Simulation summary

Within DFT-LDA, a neutral S-on-Se antisite in V5Se2S2 (C2/m) (27-atom cell) is found to have a mean density of states in a window of roughly ±0.4 eV centred on E_F of 0.720 states/eV per atom.

Within vdW-DF3-opt1, a neutral Au-on-Ta antisite in Ta2Pd9Au (P4/mmm) (24-atom cell) is found to have a mean density of states in a window of roughly ±0.4 eV centred on E_F of 0.658 states/eV per atom.

TaCuZn2 (Cmmm) was studied in HSE06 hybrid DFT, where its mean density of states in a window of roughly ±0.4 eV centred on E_F equals 0.309 states/eV per atom.

A neutral As-on-Pd antisite in La2PdAs2 (P63/mmc) (30-atom cell) was studied in HSE06 hybrid DFT, where its mean density of states in a window of roughly ±0.4 eV centred on E_F equals 0.202 states/eV per atom.

triclinic Pd8Si2P (P-1) was studied in r2SCAN-L, where its mean density of states in a window of roughly ±0.4 eV centred on E_F equals 0.333 states/eV per atom.

Within r2SCAN meta-GGA, the point defect Zn_Ag (next to 12 Ag) in cubic RhAg7 (Fm-3m) (14.3% Zn doping) is found to have a mean density of states in a window of roughly ±0.4 eV centred on E_F of 0.374 states/eV per atom.

Within HISS, the neutral point defect v_Pt (site 3 of 3) in tetragonal Ca2Pt4Ga3Al (P-4m2) (30-atom supercell) is found to have a mean density of states in a window of roughly ±0.4 eV centred on E_F of 0.348 states/eV per atom.

Within r2SCAN meta-GGA, the neutral point defect v_Ni (7-fold site) in trigonal Hf2CoNi2Si4 (P3m1) (36-atom supercell) is found to have a mean density of states in a window of roughly ±0.4 eV centred on E_F of 0.493 states/eV per atom.

Within DFT (PBEsol), Mg2ScZn9 (C2/m) is found to have a mean density of states in a window of roughly ±0.4 eV centred on E_F of 0.348 states/eV per atom.

Within SOGGA11, hexagonal Ba3Sr2Sb3 (P63/mcm) is found to have a mean density of states in a window of roughly ±0.4 eV centred on E_F of 0.475 states/eV per atom.

triclinic Y3NiAl3 (P-1) was studied in vdW-DF-cx, where its mean density of states in a window of roughly ±0.4 eV centred on E_F equals 0.851 states/eV per atom.

Within MS2, NbWC2 (Imm2) is found to have a mean density of states in a window of roughly ±0.4 eV centred on E_F of 0.511 states/eV per atom.

The point defect Te_P in tetragonal Ni5ZnP (P4/mmm) (substituted fraction x = 1/4) was studied in v2-sregTM, where its mean density of states in a window of roughly ±0.4 eV centred on E_F equals 0.898 states/eV per atom.

The point defect Pb_Ti in hexagonal Ti2AlN (P63/mmc) (25% Pb doping) was studied in r2SCAN meta-GGA (remark: doubtful: the average over energy may be far from the value at the Fermi level itself, and can even change the other way), where its mean density of states in a window of roughly ±0.4 eV centred on E_F equals 0.430 states/eV per atom.

Within r2SCAN+SOC, a 2D slab of TaMoS2Se2 is found to have a mean density of states in a window of roughly ±0.4 eV centred on E_F of 0.460 states/eV per atom.

orthorhombic Ni3GeSe4 (Amm2) was studied in HSE12, where its mean density of states in a window of roughly ±0.4 eV centred on E_F equals 0.476 states/eV per atom.

The point defect Cl_O (6-fold site) in tetragonal Sr6NbO8 (I4/mmm) (substituted fraction x = 1/16) was studied in DFT (PBEsol), where its mean density of states in a window of roughly ±0.4 eV centred on E_F equals 0.401 states/eV per atom.

The point defect Zr_Ca in cubic ordered Ba0.5Sr0.25Ca0.25 (F-43m) (substituted fraction x = 1/8) was studied in vdW-DF3-opt2, where its mean density of states in a window of roughly ±0.4 eV centred on E_F equals 1.544 states/eV per atom.

Within DFT (PBEsol), the point defect Co_Ni (site 2 of 3) in tetragonal Ni8In2Bi (P4/mmm) (substituted fraction x = 1/32) is found to have a mean density of states in a window of roughly ±0.4 eV centred on E_F of 0.995 states/eV per atom, a degree of spin polarisation around E_F of -13.08 % and a net spin magnetization integrated over the cell of 3.112 Bohr magnetons.

The point defect W_Nb in trigonal Ti3Ta4NbC4 (P3m1) (substituted fraction x = 1/4) was studied in MS-B86bl, where its mean density of states in a window of roughly ±0.4 eV centred on E_F equals 0.607 states/eV per atom.

Au2GaTe3 (Cc) was studied in r2SCAN+SOC, where its mean density of states in a window of roughly ±0.4 eV centred on E_F equals 0.370 states/eV per atom.

The point defect Sn_Si in trigonal Ti8Si2C3N3 (P-3m1) (25% Sn doping) was studied in HSE06 hybrid DFT, where its mean density of states in a window of roughly ±0.4 eV centred on E_F equals 0.248 states/eV per atom.

Within rVV10, the point defect Br_Se (site 4 of 4) in orthorhombic TaW3Se8 (Imm2) (substituted fraction x = 1/16) is found to have a mean density of states in a window of roughly ±0.4 eV centred on E_F of 0.219 states/eV per atom.

The point defect Al_Ge in beta-molybdenum digermanide (I4/mmm) (substituted fraction x = 1/18) was studied in GAM, where its mean density of states in a window of roughly ±0.4 eV centred on E_F equals 0.268 states/eV per atom.